Simulation summary

Sr2Ca [P-3m1]; r2SCAN; first-neighbor distance r(Sr–Ca): 4.13 angstrom
Y3RhN [Cmcm]; r2SCAN; first-neighbor distance r(Y–N): 2.43 angstrom; first-neighbor distance r(Y–Rh): 2.82 angstrom
SrLaAl [Cmcm]; r2SCAN; shortest Al–Al bond length: 2.66 angstrom; first-neighbor distance r(La–Al): 3.30 angstrom; first-neighbor distance r(Sr–Al): 3.51 angstrom
Ba2Ru3O9 [I23]; r2SCAN; first-neighbor distance r(Ru–O): 1.95 angstrom; first-neighbor distance r(Ba–O): 2.64 angstrom
Ba4Pd2In3 [C2/m]; r2SCAN; first-neighbor distance r(Pd–In): 2.80 angstrom; first-neighbor distance r(Ba–Pd): 3.24 angstrom
Rb2NaNiF6 [I4/mmm]; r2SCAN+U; first-neighbor distance r(Ni–F): 1.82 angstrom; first-neighbor distance r(Na–F): 2.25 angstrom; first-neighbor distance r(Rb–F): 2.92 angstrom
Li3AgNp2Se6 [C2/m]; r2SCAN; first-neighbor distance r(Li–Se): 2.74 angstrom; first-neighbor distance r(Np–Se): 2.82 angstrom; first-neighbor distance r(Ag–Se): 2.92 angstrom
sodium electro-sodalite (Na4Al3Si3O12); r2SCAN; first-neighbor distance r(Si–O): 1.63 angstrom; first-neighbor distance r(Al–O): 1.75 angstrom; first-neighbor distance r(Na–O): 2.33 angstrom
Sr2NiSi [R3m]; r2SCAN+rVV10; first-neighbor distance r(Ni–Si): 2.38 angstrom; first-neighbor distance r(Sr–Ni): 3.15 angstrom; first-neighbor distance r(Sr–Si): 3.15 angstrom
K2Hg2NiBr8 [C2/m]; r2SCAN+U+rVV10; first-neighbor distance r(Hg–Br): 2.47 angstrom; first-neighbor distance r(Ni–Br): 2.49 angstrom; first-neighbor distance r(K–Br): 3.28 angstrom
Cs3AuCl [P21/m]; r2SCAN+rVV10; first-neighbor distance r(Cs–Cl): 3.45 angstrom; first-neighbor distance r(Cs–Au): 3.54 angstrom
Sr3Cr2O7 [Cmce]; r2SCAN+U; first-neighbor distance r(Cr–O): 1.88 angstrom; first-neighbor distance r(Sr–O): 2.51 angstrom
Ca5SbP2 [I4/mcm]; r2SCAN+rVV10; first-neighbor distance r(Ca–P): 2.80 angstrom; first-neighbor distance r(Ca–Sb): 3.40 angstrom
BaBiF6 [P42/mcm]; r2SCAN; first-neighbor distance r(Bi–F): 2.12 angstrom; first-neighbor distance r(Ba–F): 2.54 angstrom
PuSb [P4/mmm]; r2SCAN+rVV10; shortest Pu–Pu bond length: 3.21 angstrom; shortest Sb–Sb bond length: 3.21 angstrom
BiP4O12 [C2/c]; r2SCAN; first-neighbor distance r(P–O): 1.48 angstrom; first-neighbor distance r(Bi–O): 2.31 angstrom